{"formula": "hexagonal FeIr2B(10-11) slab", "sg": "No. 194", "xc": "r2SCAN", "work function φ [eV]": 5.13}